First-principles data

## decomposition of gaseous InCl(NH<sub>3</sub>)⁻ (loosely associated fragments) into neutral In(NH<sub>3</sub>) and the Cl⁻ anion
ωB97M-V//ωB97X-D3(BJ) results
remark: not checked against measurements
0 K dissociation energy: 1.18 eV

## gas-phase dissociation GeH3Ph⁺ → GeH3 + Ph⁺
ωB97M-V//ωB97X-D3(BJ) results
remark: not checked against measurements
0 K dissociation energy: 2.89 eV

## gas-phase dissociation As(vinyl)2⁺ → As(vinyl)⁺ + C2H3
ωB97M-V//ωB97X-D3(BJ) results
remark: not checked against measurements
0 K dissociation energy: 3.92 eV

## I loss from ZrOI⁺ to give ZrO⁺ in the gas phase
ωB97M-V//ωB97X-D3(BJ) results
remark: not checked against measurements
0 K dissociation energy: 2.92 eV

## gas-phase dissociation MoO2(OMe)⁺ → MoO(OMe) + O⁺
ωB97M-V//ωB97X-D3(BJ) results
remark: not checked against measurements
0 K dissociation energy: 11.26 eV

## Br⁻ + Rh(CO)<sub>3</sub> dissociation channel of isolated RhBr(CO)<sub>3</sub>⁻
ωB97M-V//ωB97X-D3(BJ) results
remark: not checked against measurements
0 K dissociation energy: 1.46 eV

## gas-phase dissociation HfCl4(SMe2)⁺ → HfCl4 + Me2S⁺
ωB97M-V//ωB97X-D3(BJ) results
remark: not checked against measurements
0 K dissociation energy: 0.32 eV

## the gas-phase dissociation i-C3F7OCH3⁻ (in loosely held pieces) → CH3OCFCF3⁻ + CF3, parent molecule: heptafluoroisopropyl methyl ether
ωB97M-V//ωB97X-D3(BJ) results
remark: not checked against measurements
0 K dissociation energy: 2.97 eV

## Cl⁻ + Zr(GeH<sub>3</sub>)Cl<sub>2</sub> dissociation channel of isolated Zr(GeH<sub>3</sub>)Cl<sub>3</sub>⁻
ωB97M-V//ωB97X-D3(BJ) results
remark: not checked against measurements
0 K dissociation energy: 3.41 eV

## Cl loss from OsOCl<sub>2</sub>⁺ to give OsOCl⁺ in the gas phase
ωB97M-V//ωB97X-D3(BJ) results
remark: not checked against measurements; includes a large, rough spin-orbit shift; a ground state's spin is unsure
0 K dissociation energy: 3.86 eV

## gas-phase dissociation Ge(dmamp)2⁻ (rearranged) → Ge(dmamp)⁻ (rearranged) + dmamp, dmamp: 1-dimethylamino-2-methyl-2-propoxo
ωB97M-V//ωB97X-D3(BJ) results
remark: not checked against measurements; the ion is at best metastable
0 K dissociation energy: 3.46 eV

## gas-phase dissociation NH2F⁻ (in loosely held pieces) → NHF⁻ (as loosely held pieces) + H
ωB97M-V//ωB97X-D3(BJ) results
remark: not checked against measurements
0 K dissociation energy: 3.82 eV

## gas-phase dissociation Si(O)HMe⁺ → SiHMe + O⁺
ωB97M-V//ωB97X-D3(BJ) results
remark: not checked against measurements; the ion is at best metastable
0 K dissociation energy: 10.32 eV

## gas-phase dissociation (SiMeCl2)2⁺ → SiMeCl2⁺ + SiMeCl2, parent molecule: 1,1,2,2-tetrachloro-1,2-dimethyldisilane
ωB97M-V//ωB97X-D3(BJ) results
remark: not checked against measurements
0 K dissociation energy: 1.50 eV

## gas-phase dissociation MgMe(NH2)⁻ → Mg(NH2) + CH3⁻
ωB97M-V//ωB97X-D3(BJ) results
remark: not checked against measurements; the ion is at best metastable
0 K dissociation energy: 2.80 eV

## gas-phase dissociation GeH3(OMe)⁻ → GeH2(OMe)⁻ + H
ωB97M-V//ωB97X-D3(BJ) results
remark: not checked against measurements; the ion is at best metastable
0 K dissociation energy: 0.95 eV

## the gas-phase dissociation SiHFCl⁻ → SiFCl⁻ + H
ωB97M-V//ωB97X-D3(BJ) results
remark: not checked against measurements
0 K dissociation energy: 3.20 eV

## gas-phase dissociation GeMe2(NH2)2⁺ → GeMe(NH2)2⁺ + CH3
ωB97M-V//ωB97X-D3(BJ) results
remark: not checked against measurements
0 K dissociation energy: 0.95 eV

## gas-phase dissociation SnMe3(OiPr)⁺ → SnMe2(OiPr) + CH3⁺
ωB97M-V//ωB97X-D3(BJ) results
remark: not checked against measurements
0 K dissociation energy: 4.28 eV

## the gas-phase dissociation Sn(CH2tBu)Cl3⁺ → Sn(CH2tBu)Cl2 + Cl⁺
ωB97M-V//ωB97X-D3(BJ) results
remark: not checked against measurements; the ion is at best metastable
0 K dissociation energy: 7.08 eV

## O⁻ + TaOCl dissociation channel of isolated TaO<sub>2</sub>Cl⁻
ωB97M-V//ωB97X-D3(BJ) results
remark: not checked against measurements; a ground state's spin is unsure; spin-contaminated; lacks the spin-orbit correction
0 K dissociation energy: 8.18 eV

## gas-phase dissociation Al(O)Me⁻ → AlO + CH3⁻
ωB97M-V//ωB97X-D3(BJ) results
remark: not checked against measurements
0 K dissociation energy: 3.84 eV

## reaction ZrF<sub>4</sub>⁺(g) → ZrF<sub>3</sub>(g) + F⁺(g)
ωB97M-V//ωB97X-D3(BJ) results
remark: not checked against measurements
0 K dissociation energy: 10.33 eV

## Cl⁻ + HfFCl dissociation channel of isolated HfFCl<sub>2</sub>⁻
ωB97M-V//ωB97X-D3(BJ) results
remark: not checked against measurements
0 K dissociation energy: 2.84 eV